At the PBEsol+DMFT at 600 K, paramagnetic level, MgMn₂SnO₆ (R3) (remark: probably too wide) shows a PM-phase electronic gap within DMFT of 2.79 eV.
According to r2SCAN+DMFT at 600 K, paramagnetic, Ca₂TaMoO₆ (P2₁/c) (double counting: following, bands: r2scan, kelvin: 600) has a PM-phase electronic gap within DMFT of 1.8 eV, a largest long-lived local moment of the paramagnet along a single axis from dynamical mean-field theory of 2.73 μ_B and a highest DMFT-calculated instantaneous local moment along the quantization axis of 2.90 μ_B.
According to r2SCAN+DMFT at 600 K, paramagnetic, SrMo₂O₄ (I4₁/amd) (double counting: following, bands: r2scan, kelvin: 600) has a PM-phase electronic gap within DMFT of 1.34 eV, a largest long-lived local moment of the paramagnet along a single axis from dynamical mean-field theory of 2.73 μ_B and a highest DMFT-calculated instantaneous local moment along the quantization axis of 2.90 μ_B.
At the PBEsol+DMFT at 600 K, paramagnetic level, Ca₂Mn₃O₈ (C2/m) (double counting: following, bands: pbesol, kelvin: 600) shows a PM-phase electronic gap within DMFT of 2.24 eV, a largest long-lived local moment of the paramagnet along a single axis from dynamical mean-field theory of 2.97 μ_B and a highest DMFT-calculated instantaneous local moment along the quantization axis of 3.16 μ_B.
At the PBEsol+DMFT at 600 K, paramagnetic level, Zn₃MnS₄ (I4̄2m) (double counting: following, bands: pbesol, kelvin: 600) shows a PM-phase electronic gap within DMFT of 2.74 eV, a largest long-lived local moment of the paramagnet along a single axis from dynamical mean-field theory of 4.77 μ_B and a highest DMFT-calculated instantaneous local moment along the quantization axis of 4.79 μ_B.
According to PBEsol+DMFT at 600 K, paramagnetic, α-Co2P2O7 (P21/c) (double counting: following, bands: pbesol, kelvin: 600) has a PM-phase electronic gap within DMFT of 5.22 eV, a largest long-lived local moment of the paramagnet along a single axis from dynamical mean-field theory of 2.89 μ_B and a highest DMFT-calculated instantaneous local moment along the quantization axis of 2.91 μ_B.
At the r2SCAN+DMFT at 600 K, paramagnetic level, ZnCrF₅ (C2/c) (double counting: following, bands: r2scan, kelvin: 600) shows a PM-phase electronic gap within DMFT of 4.67 eV, a largest long-lived local moment of the paramagnet along a single axis from dynamical mean-field theory of 2.92 μ_B and a highest DMFT-calculated instantaneous local moment along the quantization axis of 3.00 μ_B.
According to r2SCAN+DMFT at 600 K, paramagnetic, Ni5GeO4(BO3)2 (Pnma) (double counting: following, bands: r2scan, kelvin: 600) has a PM-phase electronic gap within DMFT of 4.7 eV, a largest long-lived local moment of the paramagnet along a single axis from dynamical mean-field theory of 1.89 μ_B and a highest DMFT-calculated instantaneous local moment along the quantization axis of 1.92 μ_B.
At the r2SCAN+DMFT at 600 K, paramagnetic level, MgNiAs₂O₆ (P1) (double counting: following, bands: r2scan, kelvin: 600) shows a PM-phase electronic gap within DMFT of 5.1 eV, a largest long-lived local moment of the paramagnet along a single axis from dynamical mean-field theory of 1.89 μ_B and a highest DMFT-calculated instantaneous local moment along the quantization axis of 1.92 μ_B.
According to PBEsol+DMFT at 600 K, paramagnetic, HfV₂O₆ (Pbcn) (double counting: following, bands: pbesol, kelvin: 600) has a PM-phase electronic gap within DMFT of 0.0 eV, a largest long-lived local moment of the paramagnet along a single axis from dynamical mean-field theory of 0.96 μ_B and a highest DMFT-calculated instantaneous local moment along the quantization axis of 1.54 μ_B.